Within DFT (PBEsol), a single Ru atom adsorbed on a pseudomorphic Ta bilayer on W(110) (remark: not checked against measurements; the added element's arrangement is assumed) is found to have a surface migration energy by the hopping mechanism, easiest direction of 0.638 eV. Ru/Cu(100) (single Ru adatom, 0.25 ML O) was studied in r²SCAN+rVV10 (remark: not checked against measurements; the adatom is metastable, as it's lower once it enters or rearranges the surface; it may sink or react before it hops; a lower route may have been missed; functionals disagree on its spin; the added element's arrangement is assumed), where its surface migration energy by the hopping mechanism, easiest direction equals 0.894 eV. Mo/Ru(0001) (single Mo adatom, 0.25 ML C) was studied in r²SCAN+rVV10 (remark: not checked against measurements; the added element's arrangement is assumed), where its surface migration energy by the hopping mechanism, easiest direction equals 0.570 eV. a single Mo adatom on two layers of pseudomorphic Nb on Mo(110) was studied in DFT (PBEsol) (remark: not checked against measurements; the added element's arrangement is assumed), where its surface migration energy by the hopping mechanism, easiest direction equals 0.297 eV.